Calculated properties

r2SCAN+rVV10 gives CdAsP (space group C2, monoclinic) a density of 5.17 g cm⁻³, an energy above the lowest-energy combination of other phases of 15 meV atom⁻¹ and an E_coh per atom of 2.79 eV per atom.
r²SCAN gives a (023) slab of zirconium oxide (Zr2O) (space group Pbcn, orthorhombic) an E_vac − EF of 3.11 eV.
r2SCAN+D4 predicts that a (201) slab of silver mercury bromide (AgHgBr3) (space group C2/m, monoclinic) has a specific surface energy of 0.19 J m-2.
r²SCAN gives BaLaO (space group P4/nmm) (no spin) a volume per atom of 40.4 Å3/atom.